Calculated properties

CaRhCoP₂ (calcium rhodium cobalt phosphide) (space group #119), neutral rhodium-on-cobalt antisite, cell size N_atoms = 25 / r²SCAN / DOS near EF (about ±0.4 eV): 0.424 states/eV per atom / spin polarization near the Fermi level: 18.45 % / total spin magnetic moment of the cell: 5.273 μ_B / highest spin magnetic moment among all atomic sites: 1.131 μ_B
4H-silver (space group #194), magnesium on a lattice site (site 1 of 2), 1 out of 48 / r²SCAN / DOS near EF (about ±0.4 eV): 0.253 states/eV per atom
Cr-Rh compound CrRh₃ (space group #221) / r²SCAN / DOS near EF (about ±0.4 eV): 1.032 states/eV per atom / spin polarization near the Fermi level: 24.84 % / highest spin magnetic moment among all atomic sites: 2.920 μ_B
L12 Pt3In (space group Pm-3m), Nb substituting for In, 1 in 8 / HSE / DOS near EF (about ±0.4 eV): 0.489 states/eV per atom
Ca₂HfPt₇P₃ (calcium hafnium platinum phosphide) (space group #119), neutral calcium self-interstitial, cell size N_atoms = 26 / r²SCAN / DOS near EF (about ±0.4 eV): 0.329 states/eV per atom
In₂BPAs₂ (space group #44), neutral arsenic-on-phosphorus antisite, cell size N_atoms = 30 / HSE / DOS near EF (about ±0.4 eV): 0.018 states/eV per atom
hafnium triselenide (HfSe₃) (space group #11), substitutional gold impurity at the hafnium site, 1 out of 8 / r2SCAN+rVV10 / DOS near EF (about ±0.4 eV): 0.197 states/eV per atom
Ba₂Au₆Ge₃ (barium gold germanide) (space group #189) / r2SCAN+SOC / DOS near EF (about ±0.4 eV): 0.386 states/eV per atom
Sn₃Te (tin telluride) (space group #123) / HSE / DOS near EF (about ±0.4 eV): 0.371 states/eV per atom
La8As5P (space group I-4), Zr substituting for La (9-fold site), 1 in 16 / r²SCAN / DOS near EF (about ±0.4 eV): 0.799 states/eV per atom
WRh3 (space group P63/mmc), Ir substituting for W, 1 in 6 / r²SCAN / DOS near EF (about ±0.4 eV): 0.874 states/eV per atom
SrCo2Al9 (space group P6/mmm) / WC / DOS near EF (about ±0.4 eV): 0.210 states/eV per atom